H8N2ClF (F-43m) | SevenNet-l3i5 (machine-learned potential) | formation enthalpy -0.72 eV per atom